Computed values

Task: estimate the r²SCAN result for the Pd2Cu2Sn(110) surface in C2/m (10.1-Å-thick slab).
Answer: surface energy 1.47 J m-2

Q: What does BEEF-vdW give for the Ti2Ni3(001) surface in Cmcm (8.5-Å-thick slab) (remark: doubtful: it includes the strain energy of another functional's geometry)?
A: The surface energy is 1.88 J m-2.

Task: estimate the r²SCAN result for the Ir4Rh3(001) surface in I4/mmm (13.3-Å-thick slab).
Answer: surface energy 2.54 J m-2

Task: estimate the HISS result for the Pd2Au5Ag2(100) surface in C2/m (8.5-Å-thick slab) (remark: doubtful: it includes the strain energy of another functional's geometry).
Answer: surface energy 1.22 J m-2

Task: estimate the HSE result for the BaAgBi(11-20) surface in P-6m2 (12.2-Å-thick slab) (remark: doubtful: it includes the strain energy of another functional's geometry).
Answer: surface energy 0.61 J m-2

Q: What does EAM (force field) give for the Au4Al3(110) surface in I4/mmm (12.2-Å-thick slab)?
A: The surface energy is 0.91 J m-2.

Task: estimate the GGA-PBEsol result for the Ta2WMn(110) surface in Fm-3m (8.8-Å-thick slab).
Answer: surface energy 3.12 J m-2

Q: What does HSE give for the (010) surface of TiPd in P21/m (6.8 Å film) (remark: doubtful: it includes the strain energy of another functional's geometry)?
A: The surface energy is 1.95 J m-2.